{"formula": "MnIr2Ga", "sg": "Fm-3m", "xc": "BEEF-vdW", "density of states within about 0.4 eV of the Fermi level [states/eV per atom]": 0.546, "spin polarisation near the Fermi level [%]": 88.56, "largest spin moment on one atom [μB]": 3.400}
{"formula": "V2Mo13", "sg": "P-1", "case": "(110) surface, 8.3 Å film", "xc": "DFT (r2SCAN)", "mean distance to the nearest neighbour [Å]": 2.550, "distance between the film's outermost nuclei [Å]": 7.665, "shortest distance between two atoms [Å]": 2.437}